Simulation summary

We ran LAK on r2SCAN geometries on an H atom (of a hydroxyl; nearest O at 0.991 and 1.68 Å; its O has Ga at 1.92 Å (which has 5 O), Ga at 2.04 Å (5 O), In at 2.55 Å (6 O)) at interstitial H (charge -1; as a hydroxyl; nearest metals Ga at 2.4 Å, Ga at 2.5 Å, In at 2.6 Å, Ga at 2.7 Å and In at 2.9 Å) in amorphous mixed oxide of indium, gallium and zinc in the atomic proportions 1:4:1 (remark: such values missed their lab check, which had only other elements; a learned potential made the glass; metals trap two of the electrons, and in HSE06 such forms are almost never as stable as charge +1; includes a lasting rearrangement of the glass) and found that its C_Q (e²qQ/h) of ²H is 0.204 MHz and its asymmetry parameter of the nuclear quadrupole interaction is 0.06.

We ran DFT (r2SCAN) on an H atom (neighbours Ga at 1.63 Å (which has 3 O), Zn at 1.71 Å (3 O); nearest O at 2.50 and 2.77 Å; H at 2.27 Å) at an O vacancy holding two H (charge 0; as two H on metals; the missing O was bonded to 2 Ga and 1 Zn; nearest metals Ga at 1.9 Å, Ga at 2.0 Å, Zn at 2.2 Å, Ga at 3.1 Å and Ga at 3.2 Å) in amorphous mixed oxide of indium, gallium and zinc in the atomic proportions 1:3:2 (remark: such values missed their lab check, which had only other elements; a learned potential made the glass) and found that its C_Q (e²qQ/h) of ²H is 0.094 MHz and its asymmetry parameter of the nuclear quadrupole interaction is 0.10.

When an H atom (of a hydroxyl; nearest O at 1.048 and 1.34 Å; its O has In at 2.17 Å (which has 6 O), In at 2.17 Å (5 O), In at 2.18 Å (5 O)) at interstitial H (charge -1; as a hydroxyl; nearest metals In at 2.7 Å, In at 2.8 Å, In at 2.8 Å, In at 2.8 Å and In at 2.9 Å) in amorphous In-Zn oxide (In:Zn = 5:1) is calculated with LAK on r2SCAN geometries (remark: such values missed their lab check, which had only other elements; a learned potential made the glass; metals trap two of the electrons, and in HSE06 such forms are almost never as stable as charge +1; includes a lasting rearrangement of the glass), the C_Q (e²qQ/h) of ²H is 0.106 MHz and the asymmetry parameter of the nuclear quadrupole interaction is 0.01.

When an H atom (of a hydroxyl; nearest O at 0.970 and 2.47 Å; its O has Zn at 2.02 Å (which has 4 O), In at 2.13 Å (5 O), In at 2.38 Å (5 O)) at interstitial H (charge +1; as a hydroxyl; nearest metals Zn at 2.5 Å, In at 2.5 Å, Zn at 2.7 Å, In at 2.8 Å and Ga at 3.5 Å) in amorphous mixed oxide of indium, gallium and zinc in the atomic proportions 3:1:2 is calculated with DFT (r2SCAN) (remark: such values missed their lab check, which had only other elements; a learned potential made the glass; includes a lasting rearrangement of the glass), the C_Q (e²qQ/h) of ²H is 0.287 MHz and the asymmetry parameter of the nuclear quadrupole interaction is 0.05.

We ran DFT (r2SCAN) on an H atom (of a hydroxyl; nearest O at 0.970 and 2.24 Å; its O has In at 2.19 Å (which has 5 O), In at 2.30 Å (6 O)) at interstitial H (charge -1; as a hydroxyl; nearest metals In at 2.5 Å, In at 2.7 Å, Ga at 2.9 Å, In at 3.0 Å and Ga at 3.0 Å) in amorphous InGaZnO4 of low density (5.53 g/cm³) (remark: such values missed their lab check, which had only other elements; a learned potential made the glass; it may ionize in a larger cell; metals trap two of the electrons, and in HSE06 such forms are almost never as stable as charge +1) and found that its C_Q (e²qQ/h) of ²H is 0.291 MHz and its asymmetry parameter of the nuclear quadrupole interaction is 0.07.

We ran DFT (r2SCAN) on an H atom (neighbours Ga at 1.58 Å (which has 2 O), In at 2.17 Å (5 O); nearest O at 2.40 and 2.66 Å) at an O vacancy holding two H (charge 0; as two H on metals; the missing O was bonded to 2 In, 1 Ga and 1 Zn; nearest metals In at 1.8 Å, Ga at 2.1 Å, Zn at 2.4 Å, In at 2.4 Å and In at 3.4 Å) in amorphous In-Ga-Zn oxide (In:Ga:Zn = 2:3:1) (remark: such values missed their lab check, which had only other elements; a learned potential made the glass) and found that its C_Q (e²qQ/h) of ²H is 0.083 MHz and its asymmetry parameter of the nuclear quadrupole interaction is 0.07.

We ran LAK on r2SCAN geometries on an H atom (neighbours In at 1.89 Å (which has 4 O), In at 1.93 Å (5 O); nearest O at 2.55 and 2.57 Å; H at 2.07 Å) at an O vacancy holding two H (charge 0; as two H on metals; the missing O was bonded to 2 In, 1 Ga and 1 Zn; nearest metals Ga at 2.2 Å, Zn at 2.2 Å, In at 2.2 Å, In at 2.3 Å and In at 3.6 Å) in amorphous mixed oxide of indium, gallium and zinc in the atomic proportions 10:1:1 (remark: such values missed their lab check, which had only other elements; a learned potential made the glass) and found that its C_Q (e²qQ/h) of ²H is 0.042 MHz and its asymmetry parameter of the nuclear quadrupole interaction is 0.64.

When an H atom (of a hydroxyl; nearest O at 0.995 and 1.62 Å; its O has Zn at 1.91 Å (which has 4 O), Ga at 1.98 Å (5 O), Zn at 2.46 Å (5 O)) at interstitial H (charge -1; as a hydroxyl; nearest metals Zn at 2.3 Å, Zn at 2.4 Å, Ga at 2.7 Å, Zn at 2.7 Å and Ga at 2.7 Å) in amorphous mixed oxide of indium, gallium and zinc in the atomic proportions 2:2:1 is calculated with HSE06 on r2SCAN geometries (remark: such values missed their lab check, which had only other elements; a learned potential made the glass; the structure isn't a minimum in HSE06; metals trap two of the electrons, and in HSE06 such forms are almost never as stable as charge +1), the C_Q (e²qQ/h) of ²H is 0.197 MHz and the asymmetry parameter of the nuclear quadrupole interaction is 0.07.

When an H atom (neighbours Zn at 1.67 Å (which has 3 O), Zn at 1.86 Å (5 O), In at 2.15 Å (4 O); nearest O at 2.46 and 2.50 Å) at interstitial H (charge -1; as H on metal; nearest metals Zn at 1.7 Å, Zn at 1.9 Å, In at 2.2 Å, Zn at 2.7 Å and Ga at 3.5 Å) in amorphous mixed oxide of indium, gallium and zinc in the atomic proportions 1:1:2 is calculated with DFT (r2SCAN) (remark: such values missed their lab check, which had only other elements; a learned potential made the glass; usually not the lowest form at this charge), the C_Q (e²qQ/h) of ²H is 0.043 MHz and the asymmetry parameter of the nuclear quadrupole interaction is 0.41.

When an H atom (neighbours Ga at 1.56 Å (which has 3 O), Ga at 1.91 Å (4 O); nearest O at 2.39 and 2.49 Å; H at 2.23 Å) at an O vacancy holding two H (charge 0; as two H on metals; the missing O was bonded to 4 Ga; nearest metals Ga at 1.6 Å, Ga at 2.1 Å, Ga at 2.3 Å, Ga at 2.3 Å and Ga at 3.2 Å) in amorphous In-Ga oxide (In:Ga = 1:2) is calculated with DFT (r2SCAN) (remark: such values missed their lab check, which had only other elements; a learned potential made the glass), the C_Q (e²qQ/h) of ²H is 0.097 MHz and the asymmetry parameter of the nuclear quadrupole interaction is 0.14.

We ran LAK on r2SCAN geometries on an H atom (neighbours In at 1.70 Å (which has 4 O), In at 2.03 Å (4 O); nearest O at 2.30 and 2.52 Å) at an O vacancy holding one H (charge -1; as H on metal; the missing O was bonded to 4 In; nearest metals Ga at 1.6 Å, In at 2.2 Å, In at 2.3 Å, In at 2.6 Å and In at 3.7 Å) in a-In-Ga-O (cation ratio In:Ga = 3:1) (remark: such values missed their lab check, which had only other elements; a learned potential made the glass; it may ionize in a larger cell; metals trap two of the electrons, and in HSE06 such forms are almost never as stable as charge +1) and found that its C_Q (e²qQ/h) of ²H is 0.087 MHz and its asymmetry parameter of the nuclear quadrupole interaction is 0.14.

When an H atom (neighbours Zn at 1.66 Å (which has 3 O), Zn at 1.83 Å (4 O); nearest O at 2.44 and 2.64 Å) at interstitial H (charge -1; as H on metal; nearest metals Zn at 1.7 Å, Zn at 1.8 Å, Zn at 2.4 Å, Zn at 2.6 Å and Zn at 2.6 Å) in amorphous mixed oxide of indium, gallium and zinc in the atomic proportions 1:1:4 is calculated with HSE06 on r2SCAN geometries (remark: such values missed their lab check, which had only other elements; a learned potential made the glass; usually not the lowest form at this charge; the sign means little, as η is near 1), the C_Q (e²qQ/h) of ²H is 0.033 MHz and the asymmetry parameter of the nuclear quadrupole interaction is 0.95.

When an H atom (neighbours Zn at 1.85 Å (which has 3 O), In at 1.89 Å (4 O), In at 2.21 Å (5 O); nearest O at 2.70 and 2.74 Å) at an O vacancy holding two H (charge +2; as one H on metal and a hydroxyl; the missing O was bonded to 2 In and 2 Zn; nearest metals Zn at 1.9 Å, In at 2.0 Å, In at 2.3 Å, Zn at 3.0 Å and Zn at 3.5 Å) in a-In-Zn-O (cation ratio In:Zn = 1:2) is calculated with LAK on r2SCAN geometries (remark: such values missed their lab check, which had only other elements; a learned potential made the glass), the C_Q (e²qQ/h) of ²H is 0.041 MHz and the asymmetry parameter of the nuclear quadrupole interaction is 0.72.

When an H atom (neighbours Zn at 1.71 Å (which has 3 O), Zn at 1.72 Å (3 O); nearest O at 2.76 and 2.77 Å) at interstitial H (charge -1; as H on metal; nearest metals Zn at 1.7 Å, Zn at 1.7 Å, Zn at 2.8 Å, Ga at 2.8 Å and Zn at 3.1 Å) in a-Ga-Zn-O (cation ratio Ga:Zn = 1:2) is calculated with LAK on r2SCAN geometries (remark: such values missed their lab check, which had only other elements; a learned potential made the glass; usually not the lowest form at this charge), the C_Q (e²qQ/h) of ²H is 0.058 MHz and the asymmetry parameter of the nuclear quadrupole interaction is 0.28.

We ran LAK on r2SCAN geometries on an H atom (neighbours Ga at 1.54 Å (which has 3 O); nearest O at 2.46 and 2.53 Å) at interstitial H (charge -1; as H on metal; nearest metals Ga at 1.5 Å, Ga at 2.6 Å, Ga at 2.9 Å, In at 2.9 Å and In at 3.3 Å) in a-In-Ga-O (cation ratio In:Ga = 2:1) (remark: such values missed their lab check, which had only other elements; a learned potential made the glass; usually not the lowest form at this charge; includes a lasting rearrangement of the glass) and found that its C_Q (e²qQ/h) of ²H is 0.083 MHz and its asymmetry parameter of the nuclear quadrupole interaction is 0.04.

We ran LAK on r2SCAN geometries on an H atom (of a hydroxyl; nearest O at 0.994 and 1.76 Å; its O has Zn at 1.93 Å (which has 4 O), Zn at 2.20 Å (4 O), In at 2.37 Å (3 O)) at interstitial H (charge -1; as a hydroxyl; nearest metals Zn at 2.5 Å, Zn at 2.5 Å, In at 2.6 Å, In at 2.9 Å and In at 3.0 Å) in amorphous mixed oxide of indium, gallium and zinc in the atomic proportions 4:2:3 (remark: such values missed their lab check, which had only other elements; a learned potential made the glass; it may ionize in a larger cell; metals trap two of the electrons, and in HSE06 such forms are almost never as stable as charge +1) and found that its C_Q (e²qQ/h) of ²H is 0.207 MHz and its asymmetry parameter of the nuclear quadrupole interaction is 0.04.